[HSE06+D3] mercury iodide (HgI2) in Cmce, #64: frequency of the highest-intensity Raman-active mode at the HSE06 level = 137 cm^-1, HSE06 differential Raman cross section per unit volume of the most intense peak above 50 cm⁻¹ = 2214.0 10⁻⁹ per cm and steradian, HSE06 differential Raman cross section per unit volume summed over all non-LO lines above 50 cm⁻¹ = 2345.3 10⁻⁹ per cm and steradian, area of the most intense Raman band as a percentage of the total spectral area (HSE06) = 94 %, frequency of the highest optical mode at Γ calculated with the HSE06 hybrid functional, neglecting LO–TO splitting = 199 cm^-1 [experiment: HgI2 (red, P42/nmc): highest zone-centre phonon = 144 cm⁻¹ (single crystal, B1g mode; some weaker modes not observed, Raman)]
[DFT-HSE06] BaZn2P2 in I4/mmm (remark: with a line 81% as strong at 238 cm⁻¹): frequency of the highest-intensity Raman-active mode at the HSE06 level = 133 cm^-1